Simulation summary

Task: estimate the r²SCAN result for cubic Ru₁₁Si₅ (space group Pm3̄m) (constrained to the Fe₁₁Si₅ lattice).
Answer: nearest-neighbor distance averaged over all atoms 2.353 Å and avg. NN distance at the Ru site (8 neighbors) 2.406 Å